Calculated properties

compound & space group & method & remark & highest phonon wavenumber at q = 0 (without LO–TO splitting) [cm^-1] \\
\hline
cubic BHf3In & Pm-3m & DFT-HSE06 & without LO-TO splitting & 638 \\
monoclinic F4O2Rb2W & C2/m & r2SCAN+D3(BJ) & without LO-TO splitting & 876 \\